Calculated properties

| crystal | symmetry | system | theory | remark | result |
|---|---|---|---|---|---|
| luzonite-type Ga0.75Al0.25As | - | chlorine substituting for arsenic, alloy with ordered site occupancies | HSE06 | - | highest stable charge state 2 e; q_min (lowest stable charge state) 0.00 e |
| ordered Mg0.5Zn0.5Se | P-4m2 | bismuth substituting for zinc, alloy with ordered site occupancies | DD-RSH-CAM | a further charge may be stable | highest stable charge state 1 e; q_min (lowest stable charge state) -1 e |
| Zn2SnO4 | P4122 | interstitial Ar | DD-RSH-CAM | the carriers may be the host's own; a lower state may be missing; the guest may have taken a host atom's site; a further charge may be stable; this method missed its lab check | highest stable charge state 2 e |
| InAs | - | interstitial nickel atom | HSE06 | a lower state may be missing; a further charge may be stable; this method missed its lab check | highest stable charge state 1 e; q_min (lowest stable charge state) 0.00 e |
| YAl3N4 | Cm | rhodium substituting for aluminum, atomically ordered alloy, substitution at the 2a Wyckoff site, 4 neighbouring N atoms, average site–N distance 1.95 Å | r²SCAN with HSE06 band edges | - | highest stable charge state 2 e; q_min (lowest stable charge state) -2 e |
| ordered Ga0.875Al0.125As | F-43m | interstitial iron atom, alloy with ordered site occupancies | HSE06 | a lower state may be missing; a charge may not be stable; a further charge may be stable; this method missed its lab check | highest stable charge state 2 e |
| zinc blende Ge0.5Si0.5 | F-43m | palladium substituting for silicon | HSE06 | - | highest stable charge state 1 e |
| CdTe | - | interstitial potassium atom | HSE06 | a lower state may be missing; this method missed its lab check | highest stable charge state 1 e; q_min (lowest stable charge state) 0.00 e |
| HfO2 | P42/nmc | Gd on Hf's site | HSE06 | not checked against measurements | highest stable charge state 1 e; q_min (lowest stable charge state) -1 e |
| Bi3SbTe6 | R-3m | interstitial Mg, an ordered alloy | HSE06 | a further charge may be stable; a lower state may be missing; this method missed its lab check | highest stable charge state 2 e; q_min (lowest stable charge state) 0.00 e |
| Si2CN4 | Aea2 | zirconium substituting for carbon | r²SCAN with HSE06 band edges | a further charge may be stable | highest stable charge state 2 e; q_min (lowest stable charge state) 0.00 e |
| cubic SrTiO3 | Pm-3m | interstitial palladium atom | r²SCAN with HSE06 band edges | a lower state may be missing; a further charge may be stable | highest stable charge state 2 e; q_min (lowest stable charge state) 0.00 e |
| rutile (TiO2) | - | lead substituting for titanium | HSE06 | a further charge may be stable | highest stable charge state 0.00 e; q_min (lowest stable charge state) -2 e |
| ordered Mg0.25Zn0.75Se | P-43m | interstitial molybdenum atom, alloy with ordered site occupancies | r²SCAN with HSE06 band edges | a lower state may be missing | highest stable charge state 3 e; q_min (lowest stable charge state) 0.00 e |
| BiSbTe3 | P2/m | iron substituting for bismuth, alloy with ordered site occupancies | r²SCAN+rVV10 with HSE06 band edges | this method missed its lab check | highest stable charge state 0.00 e; q_min (lowest stable charge state) -1 e |
| ordered AlSb0.5As0.5 | P-4m2 | interstitial tungsten atom, alloy with ordered site occupancies | DD-RSH-CAM | a lower state may be missing; a further charge may be stable; a charge may not be stable; this method missed its lab check | highest stable charge state 2 e |